Calculated properties

| crystal | case | theory | remark | result |
|---|---|---|---|---|
| Si3N4 on the polar faces of Al0.25Ga0.75N | N vacancy (charge -1; 0.8 Å into the Al0.25Ga0.75N from the interface at the N face (000-1) of Al0.25Ga0.75N; nearest its centre are Si at 1.6 Å, Ga at 1.8 Å and Ga at 1.8 Å) in a stack | PBEsol on HSE06 geometries | atoms' shifts narrowly missed their lab check; one small model of the interface | mean defect-induced chemical shift of the nitrogen 1s binding energy (initial state, 3 atoms at 3.3 Å from the defect centre) -0.60 eV; defect-induced N 1s BE shift in the initial-state approximation (one atom, 3.4 Å from the defect center) -0.50 eV |
| Al2O3 on Al0.25Ga0.75N(0001) | N dangling bond (backed by two Ga and one Al) with S in place of the N (charge 0; 0.6 Å into the Al0.25Ga0.75N from the interface at the N face (000-1) of Al0.25Ga0.75N; nearest its centre are S at 0.0 Å, Al at 2.2 Å and Ga at 2.3 Å) in a stack | PBEsol on HSE06 geometries | atoms' shifts narrowly missed their lab check; one small model of the interface; the glass has partly ordered | defect-induced N 1s BE shift in the initial-state approximation (one atom, 3.3 Å from the defect center) 0.00 eV; initial-state contribution to the defect-induced N 1s binding-energy shift ΔEB of an individual atom 3.4 Å from the defect center (algebraically lower of 2 distinct shifts at that distance) 0.03 eV; initial-state N 1s core-electron binding energy shift (ΔCEBE) induced by the defect on one atom lying 3.4 Å from its centre, the higher in value of 2 classes at that radius 0.12 eV; mean defect-induced chemical shift of the nitrogen 1s binding energy (initial state, 2 atoms at 3.5 Å from the defect centre) 0.13 eV; defect-induced Al 2p BE shift in the initial-state approximation (one atom, 3.5 Å from the defect center) 0.02 eV |
| nitrided SiO2 layer on the basal faces of 4H-SiC | interstitial H (charge +1; 0.1 Å into the amorphous SiO2 from the interface at the C face (000-1) of 4H-SiC; nearest its centre are H at 0.0 Å, N at 1.0 Å and O at 2.3 Å) in a stack | PBEsol on HSE06 geometries | atoms' shifts narrowly missed their lab check; one small model of the interface | defect-induced N 1s BE shift in the initial-state approximation (one atom, 1.0 Å from the defect center) 2.29 eV; defect-induced O 1s BE shift in the initial-state approximation (one atom, 2.3 Å from the defect center) 0.73 eV; mean defect-induced chemical shift of the silicon 2p binding energy (initial state, 2 atoms at 2.4 Å from the defect centre) 0.78 eV; defect-induced Si 2p BE shift in the initial-state approximation (one atom, 2.5 Å from the defect center) 0.82 eV; defect-induced O 1s BE shift in the initial-state approximation (one atom, 2.6 Å from the defect center) 0.62 eV; defect-induced Si 2p BE shift in the initial-state approximation (one atom, 2.9 Å from the defect center) 0.47 eV |